formula; symmetry; case; functional; remark; yttrium-89 principal hyperfine coupling closest to zero [MHz]; intermediate-magnitude principal component of A(⁸⁹Y) [MHz]; yttrium-89 principal hyperfine coupling of greatest magnitude [MHz]
cubic Y2O3; #206; substitutional Zn impurity at the Y site, charge -2, spin 1/2, on the Y site with 6 O at a mean 2.28 Å, about C1 symmetry, nucleus: Y with 6 O at 2.29 to 2.32 Å, 3.12 Å from the atom with the most spin; HSE; "this charge is never the stable one; the isotropic part lacks core polarization"; -24.7; -24.9; -29.4
HfO2; Pca21; Y on Hf's site, charge 0, spin 1/2, about C1 symmetry, nucleus: Y with 7 O at 2.15 to 2.43 Å, part of the defect, 4.67 Å from the atom with the most spin; HSE; "a lower, rearranged state exists; the defect's images may have set the spin's place; the electron may be partly the host's own; the isotropic part lacks core polarization"; -0.98; -1.02; -5.95